Task: estimate the SCAN result for the lutetium bismuth aluminum oxide LuBiAl₂O₆ (R3) (remark: doubtful: it includes the strain energy of another functional's geometry).
Answer: formation energy per atom -2.92 eV per atom